r2SCAN+rVV10 predicts that the ligand transfer O* + TaF5 → O-TaF4* + F*, which hands F to a top In atom (originally bonded to 5 O) on pristine bixbyite In<sub>2</sub>O<sub>3</sub>(111) surface (1.78 nm² cell) has a fluorine-indium distance in the transition-state geometry, for the bond that forms of 3.42 Å, a tantalum-oxygen distance in the transition-state geometry, for the bond that forms of 1.88 Å, a r(Ta-F) at the TS, bond broken of 3.09 Å and an ω<sub>imag</sub> at the TS, lower bound on its absolute value of 93 cm^-1.